[PBEsol] LiUO3 [R-3c] (remark: doubtful: the gap is so narrow that the bands may be inverted): average electron effective mass = 2.47 m_0
[r2SCAN+rVV10] C7H5NO5 [P-1], biaxially strained by -0.8% in the (100) plane (remark: doubtful): average electron effective mass = 3.33 m_0
[LDA] Y2SnTe4 [Cm]: average electron effective mass = 0.32 m_0
[HLE17] InGa6P4As3 [R3m]: average electron effective mass = 0.07 m_0
[LAK] CClN [Pmmn], at p = 1.5 GPa: average electron effective mass = 0.81 m_0
[HSE06+D3(BJ)] C2H6N4Se2 [P21/c], under biaxial strain of +1.5% in the (001) plane, other dimensions fixed: average electron effective mass = 2.88 m_0
[GFN1-xTB (tight binding)] GeSi5 [P-3m1]: average electron effective mass = 0.34 m_0
[PBEsol] CaMgSi2P4 [I-4] (remark: doubtful): average electron effective mass = 0.29 m_0
[LDA] Ca2TeF2 [P-3m1], biaxially strained by -0.5% in the (11-20) plane: average electron effective mass = 0.53 m_0
[LAK] Ga2S2Te [I41md], -0.5% uniaxial strain along [100] (remark: doubtful: the cell may not be fully relaxed): average electron effective mass = 0.43 m_0
[r2SCAN+D3(BJ)] ordered Ga0.875Al0.125Te0.375Se0.625 [P3m1], under biaxial strain of +1.5% in the (0001) plane, other dimensions fixed: average electron effective mass = 0.14 m_0
[r2SCAN] RhC6N6H3 [P-31m], -2.4% biaxial strain in the (0001) plane (remark: doubtful): average electron effective mass = 1.89 m_0
[r2SCAN+D3(BJ)] C6H17BiN2O5 [P-1]: average electron effective mass = 1.84 m_0
[r2SCAN] Zr2Pt2GaBi [I-42d], -1% biaxial strain in the (110) plane: average electron effective mass = 0.84 m_0
[r2SCAN+D3(BJ)-ATM] C13H10N4S5 [C2]: average electron effective mass = 1.52 m_0
[rVV10] C3I3N3 [R-3c], at p = 4.5 GPa: average electron effective mass = 0.78 m_0
[HSE06+D3(BJ)] CH3F [P21/c], at p = 4 GPa (remark: doubtful: the cells may differ in a second way, such as a distortion that only some of them made, so their differences needn't come from the stated change): average electron effective mass = 0.92 m_0
[HSE06] pyrite platinum dinitride, biaxially strained by +1.6% in the (001) plane: average electron effective mass = 0.56 m_0
[WC] ScBiO3 [C2/m] (remark: doubtful): average electron effective mass = 1.13 m_0
[HSEsol] InBN2 [P3m1]: average electron effective mass = 0.24 m_0
[PBEsol] Lu3AlO6 [Cmc21]: average electron effective mass = 0.38 m_0
[LMBJ] Cu2ZnSiSSe3 [Cm]: average electron effective mass = 0.22 m_0
[r2SCAN+rVV10] ordered SnSe0.5Te0.5 [Cm]: average electron effective mass = 0.18 m_0
[PBEsol] ordered Ge0.4Si0.6 [Imma], biaxially strained by +2% in the (010) plane (remark: doubtful: the gap is so narrow that the bands may be inverted): average electron effective mass = 0.27 m_0
[HSE06] Na2TlAsO4 [I-42m], on the lattice of Na2TlPO4: average electron effective mass = 0.67 m_0
[revTPSS] Zn3AsCl3 [Pm]: average electron effective mass = 0.24 m_0
[GAM] KYbBr3 [Pm-3m], biaxially strained by -0.75% in the (111) plane: average electron effective mass = 0.36 m_0
[TASK] ordered Ba0.75Ca0.25Se [P4/mmm]: average electron effective mass = 0.43 m_0
[BEEF-vdW] ZnLuAlSe4 [I-4]: average electron effective mass = 0.38 m_0
[PBEsol] K3TeO4F [P-43m]: average electron effective mass = 0.79 m_0
[TASK] Li2V2Se3S [P3m1]: average electron effective mass = 0.93 m_0
[LDA] C11H8BrN3O [P-1], at p = 1 GPa (remark: doubtful): average electron effective mass = 2.71 m_0